compound  space group  system  method  remark  result
amorphous form of InGaZnO4  -  O atom (bonded to 2 In and 2 Zn; 3.53 Å from the defect) at interstitial H (charge -1; as a hydroxyl; nearest metals Zn at 2.3 Å, In at 2.4 Å, Zn at 2.4 Å, Zn at 2.5 Å and Zn at 2.8 Å)  HSE06 on r2SCAN geometries  such values missed their lab check; a learned potential made the glass; it may ionize in a larger cell; metals trap two of the electrons, and in HSE06 such forms are almost never as stable as charge +1; includes a lasting rearrangement of the glass  ¹⁷O quadrupolar coupling constant C_Q -2.73 MHz
alpha-quartz SiO2  P3221  S on O's site next to interstitial H, charge -1, atom: S with 2 Si at 2.02 to 2.40 Å, part of the defect  r2SCAN meta-GGA  -  ground-state q_Bader(S) -1.36 e
HCl adsorption complex on hydroxylated m-HfO2(-111) (2.3 terminal OH/nm², 2.3 bridging OH/nm², 2.3 H2O/nm²)  -  coverage 0.76 per nm², reacted: split into Cl (on Hf) and H (on O), 1 Cl-H bond opened  r2SCAN+rVV10  not checked against measurements; other products may be lower  reactive adsorption energy from the gas (negative if exothermic) -1.73 eV